formula; system; functional; remark; ETS − E(gas-phase reactant) [eV]
the reaction H2O2* → OOH* + H* on Rh(111) precovered with 6.0 Cl per nm²; 1.01 nm² cell; rev-vdW-DF2; "this method missed its lab check on clean surfaces' barriers; any barrier to entering the layer is left out"; 0.06